BaSrMg2Si2 (space group P4mm) by MN15-L → reflectance (589 nm) 48.25 %, n at 589 nm 3.961, absorption index k at 589 nm 2.450, n at 193 nm 0.881, absorption index k at 193 nm 1.677